First-principles data

We ran PBEsol on Al4 Mo2 Y1 (space group I4/mmm) (remark: without LO-TO splitting) and found that its highest phonon wavenumber at q = 0 (without LO–TO splitting) is 400 1/cm.